| Formula | Symmetry | System | Method | Remark | Result |
|---|---|---|---|---|---|
| Na₂PbMnCl₆ | R3 | Se on the Cl site (site 1 of 2), 1/24 substitution | PET-OMat-S (machine-learned potential) | - | substitution energy 2.37 eV |
| YCuZn | P6̄2m | (101̄0)-oriented surface, 12.2 Å thick layer | r²SCAN+SOC | doubtful: it includes the strain energy of another functional's geometry | surface energy 1.59 J/m² |
| HfPtNiIn | F-43m | (110) surface, 11.3 Å film | r²SCAN | - | mean distance to the nearest neighbour 2.681 Å; distance between the film's outermost nuclei 9.468 Å; shortest distance between two atoms 2.590 Å |
| V2AgO6 | P-1 | - | r²SCAN | - | largest spin moment on one atom 0.473 μB |
| CoPtCu₂ | P4mm | (110)-oriented surface, 5.6 Å thick layer | PBEsol | - | magnetic moment 0.55 μB per atom |
| InSe | Pmmn | Pb on the In site (6-fold site), 1/12 substitution | HISS | - | density of states within about 0.4 eV of the Fermi level 0.129 states/eV per atom |
| Y₄AlSe₂ | Cmcm | (010)-oriented surface, 13.2 Å thick layer | r²SCAN | - | surface energy 1.01 J/m² |
| Ba₈ZnGa₂ | P1̄ | neutral Ga interstitial, 33-atom simulation cell, with respect to the elemental phases | PBEsol | - | formation energy -0.36 eV |